Simulation summary

VAlLiF$_{6}$ in P$\bar{3}$1c, no. 163, double counting: following, kelvin: 600 by PBEsol+DMFT at 600 K, paramagnetic => largest screened local moment along one axis from paramagnetic DMFT 3.0 μ_B, largest equal-time local moment along one axis in DMFT 3.01 μ_B
TiYS$_{3}$ in Cmcm, no. 63, double counting: fixed, kelvin: 600 by PBEsol+DMFT at 600 K with a fixed double counting, paramagnetic => largest screened local moment along one axis from paramagnetic DMFT 0.6 μ_B, largest equal-time local moment along one axis in DMFT 1.54 μ_B